Simulation summary

## InAl₅P₆ (P31m, No. 157)
PBEsol results
lowest optical-branch frequency at the BZ center (negative for an imaginary mode): 81.97 1/cm
ε∞ (isotropic average): 8.755
isotropically averaged refractive index n(λ → ∞): 2.959
birefringence (ne − no): 0.058

## MnFe2Co (R-3m)
MEAM (force field) results
lowest optical-branch frequency at the BZ center (negative for an imaginary mode): 80.75 1/cm

## GaInPAs (P3m1, No. 156), -1.2% (0001) biaxial strain
PBEsol results
lowest optical-branch frequency at the BZ center (negative for an imaginary mode): 48.57 1/cm

## SnS₂, atomically thin sheet
r²SCAN results
lowest optical-branch frequency at the BZ center (negative for an imaginary mode): 200.5 1/cm

## Al₂ScInO₆ (P2₁/c, No. 14), -1% (001) biaxial strain
PET-MAD-S 1.6 (machine-learned potential) results
lowest optical-branch frequency at the BZ center (negative for an imaginary mode): -117.9 1/cm

## WMoS4, sheet, +3.2% uniaxial strain along a shortest lattice vector
Stillinger-Weber (force field) results
lowest optical-branch frequency at the BZ center (negative for an imaginary mode): 141.7 1/cm

## ordered GaP₀.₅Sb₀.₅ (P4̄m2, No. 115), in the Ga₂AsSb lattice
PBEsol results
lowest optical-branch frequency at the BZ center (negative for an imaginary mode): 72.32 1/cm

## VTa₃O₁₀ (Pm, No. 6)
MACE-MPA-0+D3(BJ) (machine-learned potential) results
lowest optical-branch frequency at the BZ center (negative for an imaginary mode): -101.4 1/cm

## SnSc₂PtO₆ (P6̄m2, No. 187)
MACE-MPA-0 (machine-learned potential) results
lowest optical-branch frequency at the BZ center (negative for an imaginary mode): -197.9 1/cm

## rock-salt CdO, ε_[110] = +1.6%, uniaxial
PBEsol results
lowest optical-branch frequency at the BZ center (negative for an imaginary mode): 232.8 1/cm

## Ba3SrTaNbSe9 (P3m1)
MACE-MPA-0 (machine-learned potential) results
lowest optical-branch frequency at the BZ center (negative for an imaginary mode): -62.60 1/cm

## ScOF (R3̄m, No. 166)
PET-OMat-S (machine-learned potential) results
lowest optical-branch frequency at the BZ center (negative for an imaginary mode): 174.3 1/cm

## SnF₂ (P4₁2₁2, No. 92), +2% biaxial (110) strain at constant perpendicular cell length
PBE results
lowest optical-branch frequency at the BZ center (negative for an imaginary mode): 25.85 1/cm
ε∞ (isotropic average): 3.105
isotropically averaged refractive index n(λ → ∞): 1.762

## Sn₂VWS₈ (C2/m, No. 12)
MACE-MPA-0 (machine-learned potential) results
lowest optical-branch frequency at the BZ center (negative for an imaginary mode): -92.84 1/cm

## Cr₂PCl (P4̄m2, No. 115)
PBE results
lowest optical-branch frequency at the BZ center (negative for an imaginary mode): 65.78 1/cm

## NaGaS2 (I4/mcm)
PET-OMat-S (machine-learned potential) results
lowest optical-branch frequency at the BZ center (negative for an imaginary mode): 59.84 1/cm

## Ba2LaSbO6 (R-3), +2% biaxial strain in the (0001) plane
r²SCAN results
lowest optical-branch frequency at the BZ center (negative for an imaginary mode): 70.24 1/cm

## NbYO₄ (Cmmm, No. 65), pressurized to 4.5 GPa
PBEsol results
lowest optical-branch frequency at the BZ center (negative for an imaginary mode): -153.9 1/cm

## GeSiC2 (P-6m2)
LDA results
lowest optical-branch frequency at the BZ center (negative for an imaginary mode): 47.67 1/cm

## Ga₄Te₂SeS (P3m1, No. 156), -1.2% (0001) biaxial strain
PBE+D3(BJ) results
lowest optical-branch frequency at the BZ center (negative for an imaginary mode): 19.35 1/cm

## ScCu2InO4 (P-3m1)
PBEsol results
lowest optical-branch frequency at the BZ center (negative for an imaginary mode): 44.55 1/cm

## Al₃Ga₃Sb₂N₄ (Cm, No. 8)
PET-OMat-S (machine-learned potential) results
lowest optical-branch frequency at the BZ center (negative for an imaginary mode): 94.01 1/cm

## AlPtCuTi (P4mm, No. 99)
PBEsol results
lowest optical-branch frequency at the BZ center (negative for an imaginary mode): 111.2 1/cm

## SiO₂ (C2/c, No. 15)
PBEsol results
lowest optical-branch frequency at the BZ center (negative for an imaginary mode): 62.16 1/cm
ε∞ (isotropic average): 2.229
isotropically averaged refractive index n(λ → ∞): 1.493
experiment: SiO2 (amorphous): refractive index = 1.46 (glass); SiO2 (α-quartz, P3121): electronic permittivity = 2.4